With r²SCAN+rVV10, we obtain for C12H8BrCuN2 (P-1) a H–C nearest-neighbor distance of 1.08 Å, a dNN(C–C) of 1.21 Å, a N–C nearest-neighbor distance of 1.34 Å, a N–Cu nearest-neighbor distance of 1.95 Å and a Cu–Br nearest-neighbor distance of 2.52 Å.

Calculations on TbMgSn (I4/mmm) with r2SCAN yield a modulus of rigidity (G) of 42.6 GPa, an elastic modulus of 104 GPa, a transverse contraction ratio of 0.22, a ρ of 6.52 g/cc, an inverse volume compressibility of 61.9 GPa and a universal anisotropy index (5G_V/GR + KV/KR − 6) of 0.64.

Calculations on FeMnCoS4 (P4_122) with r2SCAN yield a sulfur 3p occupation number per atom of 4.8 and an occupied S 3p band center relative to the Fermi level of -3.87 eV.

Calculations on PdPb2LiO6 (P2_1/c) with HSE06 yield a calculated band-gap energy (incl. SOC) of 0.00 eV.